Computed values

Task: estimate the PBEsol result for ZnCd2MgS4 [P3m1, no. 156] (uniaxially strained by +2% along [1-100], zero transverse strain).
Answer: electron effective mass m* 0.16 mₑ